formula & system & functional & remark & result \\
\hline
amorphous InGaZnO4 of low density (4.75 g/cm³) & O atom (bonded to 1 In and 3 Zn; 3.88 Å from the defect) at an O vacancy (charge +2; the missing O was bonded to 2 In and 2 Zn; nearest metals Zn at 1.9 Å, Zn at 2.3 Å, In at 2.3 Å, In at 3.0 Å and Zn at 3.3 Å) & LAK on r2SCAN geometries & such values missed their lab check; a learned potential made the glass; the structure isn't a minimum in HSE06; includes a lasting rearrangement of the glass & nuclear quadrupole coupling constant C_Q of ¹⁷O 2.63 MHz \\
amorphous oxide with a metal composition of In:Ga:Zn = 4:2:3 & O atom (bonded to 2 In and 1 Zn; 2.97 Å from the defect) at an O vacancy holding one H (charge +1; as H on metal; the missing O was bonded to 2 In and 2 Zn; nearest metals Zn at 1.8 Å, Zn at 1.9 Å, In at 2.0 Å, In at 2.6 Å and In at 3.7 Å) & HSE06 on r2SCAN geometries & such values missed their lab check; a learned potential made the glass & nuclear quadrupole coupling constant C_Q of ¹⁷O -5.36 MHz \\
amorphous oxide with a metal composition of In:Ga:Zn = 2:1:1 & O atom (bonded to 3 In; 3.77 Å from the defect) at interstitial H (charge +1; as a hydroxyl; nearest metals In at 2.7 Å, In at 2.7 Å, In at 2.8 Å, In at 3.2 Å and Ga at 3.4 Å) & r²SCAN & such values missed their lab check; a learned potential made the glass & nuclear quadrupole coupling constant C_Q of ¹⁷O 5.42 MHz; electric field gradient asymmetry parameter 0.43 \\